Q: What does DFT (PBEsol) give for BaSrLaRuO6 [R3] (remark: not the ground state)?
A: The polycrystalline transverse sound velocity is 2.585 km s⁻¹ and the Debye temperature from elastic constants is 351.6 K.

Q: What does DFT (PBEsol) give for AlCNbZr [P63mc, No. 186]?
A: The wavenumber of the lowest-lying optical phonon at the Brillouin zone centre (negative if imaginary) is 76.55 cm^-1, the ab-plane electron-phonon resistivity at 300 K is 19.34 μΩ·cm, the ρ_c (phonon-limited, 300 K) is 20.31 μΩ·cm, the dimensionless electron–phonon coupling λ_el-ph is 0.205 and the electron MFP at 300 K is 11.54 nm.